Calculated properties

r²SCAN predicts that LaMgPd2 intermetallic (space group Fm-3m) has a theoretical density of 7.37 g cm⁻³, an energy relative to the most stable decomposition products of 126 meV/atom, an E_coh of 4.12 eV/atom and a total DOS at the Fermi energy of 0.52 per eV per atom.
r²SCAN gives Li5TaO5 (lithium tantalum oxide) (space group C2/m) a theoretical density of 4.61 g cm⁻³, an energy relative to the most stable decomposition products of 4 meV/atom and an E_coh of 5.26 eV/atom.
r2SCAN+rVV10 predicts that Cs2Cd3SnSe6 (space group C2/c) has a theoretical density of 4.99 g cm⁻³, an energy relative to the most stable decomposition products of 2 meV/atom and an E_coh of 3.03 eV/atom.
r2SCAN+rVV10 gives AlSiCN (space group Pmn21) a theoretical density of 3.25 g cm⁻³ and an E_coh of 6.21 eV/atom.